* amorphous mixed oxide of indium, gallium and zinc in the atomic proportions 1:2:1, Ga atom (bonded to 4 O; 2.64 Å from the defect) at interstitial H (charge -1; as a hydroxyl; nearest metals Zn at 2.3 Å, Zn at 2.4 Å, Ga at 2.6 Å, Zn at 2.8 Å and Ga at 3.1 Å): HSE06 on r²SCAN geometries (remark: such values missed their lab check; a learned potential made the glass; metals trap two of the electrons, and in HSE06 such forms are almost never as stable as charge +1) nuclear quadrupole coupling constant C_Q of ⁷¹Ga -18.0 MHz
* Si(100)-(2×1) with the dangling bond of every dimer atom saturated by one H, C atom (in C4H9O; bonded to 2 H and 2 C; one of 2 alike) of reacted butanal (turned into C4H9O (with H from the slab, on Si)), coverage 0.85 per nm²: r²SCAN ΔSCF on r²SCAN+rVV10 geometries (remark: not checked against measurements; other products may be lower) core-level C 1s binding-energy shift (relative to C bonded to 2 H and 2 C in gaseous butanal, a mean over 2 such atoms) -1.79 eV, initial-state part of the C 1s shift (relative to C bonded to 2 H and 2 C in gaseous butanal, a mean over 2 such atoms) -0.28 eV, final-state (screening) part of the C 1s shift (relative to C bonded to 2 H and 2 C in gaseous butanal, a mean over 2 such atoms) -1.51 eV
* theta-tantalum nitride (P$\bar{6}$m2, No. 187), Pt$_\text{Ta}$–V$_\text{Ta}$, in the lowest form on its migration path: RPBE (remark: not checked against measurements) V$_{rel}$ -0.6 Å³
* LuPdGe (Imm2, No. 44), r2SCAN structure, axes a < c < b: HSE06 + Boltzmann transport with a constant mean free path (remark: not checked against measurements) [ρ(B) − ρ(0)]/ρ(0) (orbital, B ⊥ J, mean of three axes, Bλ = 100 T nm) 3.7 %, [ρ(B) − ρ(0)]/ρ(0) (orbital, B ⊥ J, mean of three axes, Bλ = 1000 T nm) 100 %, orbital Δρ/ρ (B ∥ I, three-axis average, Bℓ = 100 T nm) 1.4 %, orbital Δρ/ρ (B ∥ I, three-axis average, Bℓ = 1000 T nm) 24 %
* amorphous mixed oxide of indium, gallium and zinc in the atomic proportions 2:3:1, In atom (with a share of the trapped electrons; neighbours O at 2.12, 2.25, 2.26 and 2.37 Å; nearest metal Ga at 2.51 Å; 3.59 Å from the defect) at interstitial H (charge -1; as a hydroxyl; nearest metals Zn at 2.3 Å, Zn at 2.4 Å, In at 2.6 Å, Ga at 2.6 Å and Ga at 2.7 Å): r2SCAN (remark: such values missed their lab check, which had only other elements; a learned potential made the glass; metals trap two of the electrons, and in HSE06 such forms are almost never as stable as charge +1; includes a lasting rearrangement of the glass) C_Q (e²qQ/h) of ¹¹⁵In -503 MHz, asymmetry parameter η of the electric field gradient tensor 0.69
* alpha-quartz SiO2 (P3221), Zr on Si's site next to interstitial K, charge 0, spin 1/2, about C1 symmetry, nucleus: O with 1 Si at 1.58 Å and 1 Zr at 1.98 Å, 1.98 Å from the atom with the most spin: HSE06 (remark: this charge is never the stable one) ¹⁷O principal hyperfine coupling constant (smallest in magnitude) 1.44 MHz, ¹⁷O principal hyperfine coupling constant (middle by magnitude) 2.40 MHz, principal component of A(¹⁷O) with the largest absolute value -5.76 MHz, core contribution to the ¹⁷O Fermi contact term 1.04 MHz
* an extra Na atom in amorphous Ru80P20, relaxed from the largest voids, mean over sites: r2SCAN (remark: not checked against measurements; a learned potential made the glass; other atoms move most in some hops) solution energy at the saddle point of the lowest-barrier hop, relative to bulk Na 3.92 eV
* bare Cu(111), C atom (bonded to 3 H and Si) of intact adsorbed SiMe(NMe2)3, coverage 1.14 per nm²: r²SCAN on r²SCAN+rVV10 geometries (remark: the hole is probably overscreened in this small cell) Bader atomic charge q(C) in the core-hole final state, hole charge counted -1.47 e, Bader electrons gained by the adsorbate upon core-hole creation (overestimates the charge transfer) 0.43